Calculated properties

CsNaIn2Te4 (P4/mcc)
functional: r2SCAN+rVV10
density: 5.39 g/cm³
energy above competing phases: 9 meV/atom
cohesive energy: 2.97 eV/atom

Ge2Ir3Te (Pnma, No. 62)
functional: r2SCAN+rVV10
density: 13.98 g/cm³
cohesive energy: 5.73 eV/atom
states at Fermi level: 0.17 per eV per atom

Li3TaTe4 (P-43m, No. 215)
functional: r2SCAN+rVV10
density: 4.27 g/cm³
energy above competing phases: 91 meV/atom
cohesive energy: 3.64 eV/atom

Ag2FeMnNi4O24P6Pd2 (C2, No. 5)
functional: r2SCAN+U
density: 5.00 g/cm³

Zn5Ga (P-62m)
functional: PBEsol
density: 7.42 g/cm³
energy above competing phases: 40 meV/atom
states at Fermi level: 0.29 per eV per atom

TaZn2Al (P4/mmm)
functional: r²SCAN
density: 9.43 g/cm³
energy above competing phases: 43 meV/atom
cohesive energy: 3.83 eV/atom
states at Fermi level: 0.20 per eV per atom

Ni9O14 (R3, No. 146)
functional: r2SCAN+U
density: 5.95 g/cm³
energy above competing phases: 75 meV/atom
states at Fermi level: 0.32 per eV per atom

ZnGaAsS (R3m)
functional: r2SCAN+rVV10
density: 4.78 g/cm³
energy above competing phases: 36 meV/atom
cohesive energy: 3.38 eV/atom